Fe2Ni3Rh (Cmmm) was studied in r2SCAN, where its site moments (Fe) equals 3.16 μB and its site moments (Rh) equals 0.80 μB. LaSrNa₂F₈ (I4̄m2, no. 119) was studied in r2SCAN, where its site moments (F) equals 0.13 μB. RhLuBa₂O₆ (Fm3̄m, no. 225) was studied in r2SCAN, where its site moments (Rh) equals 0.91 μB and its site moments (O) equals 0.13 μB. Within r2SCAN+rVV10, BiSc₂La₂Sb (I4mm, no. 107) is found to have a site moments (Sc) of 0.66 μB, a site moments (Bi) of -0.05 μB and a site moments (Sb) of -0.05 μB. IrRh₂Ni₅ (I4/mmm, no. 139) was studied in r2SCAN, where its site moments (Rh) equals 0.79 μB and its site moments (Ir) equals 0.64 μB. BiCeLi₂S₄ (P2/m, no. 10) was studied in r2SCAN, where its site moments (Ce) equals 0.99 μB. NiMg₃Ba (Pm3̄m, no. 221) was studied in r2SCAN, where its site moments (Ba) equals 0.11 μB and its site moments (Ni) equals 0.15 μB. Sr10CuRu4O20 (I4/m) was studied in r2SCAN, where its site moments (Cu) equals 0.65 μB. Within r2SCAN, KSiF6 (R-3m) is found to have a site moments (F) of 0.16 μB. Na2CaNpBr8 (P2/m) was studied in r2SCAN+rVV10, where its site moments (Np) equals 2.96 μB. PaCoPN (P4/nmm) was studied in r2SCAN, where its site moments (Pa) equals -0.03 μB and its site moments (Co) equals 0.75 μB. CdPaF6 (Fm-3m) was studied in r2SCAN, where its site moments (Pa) equals 0.80 μB. Within r2SCAN, Hg₂K₂F₇ (Cmmm, no. 65) is found to have a site moments (Hg) of 0.15 μB. Within r2SCAN+U+rVV10, Na2MoCl6 (R-3) is found to have a site moments (Mo) of 1.46 μB. Within r2SCAN+U, UPb₂KBr₈ (P2/m, no. 10) is found to have a site moments (U) of 2.78 μB. GaIrCo₂ (F4̄3m, no. 216) was studied in r2SCAN, where its site moments (Ir) equals 0.39 μB and its site moments (Ga) equals -0.03 μB. EuBaI₄ (C2/c, no. 15) was studied in r2SCAN+rVV10, where its site moments (Eu) equals 6.93 μB. PuNaRbBr₆ (P3̄1c, no. 163) was studied in r2SCAN+U, where its site moments (Pu) equals 4.02 μB and its site moments (Br) equals -0.04 μB. KUPuCl6 (P-31c) was studied in r2SCAN+U, where its site moments (U) equals 2.76 μB and its site moments (Pu) equals 5.44 μB. Within r2SCAN+U, ScVSbO6 (C2/c) is found to have a site moments (V) of 0.80 μB. Np₂CeK₃Te₆ (C2/m, no. 12) was studied in r2SCAN+rVV10, where its site moments (Ce) equals 1.04 μB and its site moments (Np) equals 3.85 μB. Within r2SCAN+U, MoMg₂KF₈ (C2/m, no. 12) is found to have a site moments (Mo) of 1.75 μB. Within r2SCAN, PtNi₁₂Fe₃ (P4/mmm, no. 123) is found to have a site moments (Pt) of 0.25 μB. Within r2SCAN, Ga₃CoY₄ (Pmm2, no. 25) is found to have a site moments (Co) of 1.60 μB.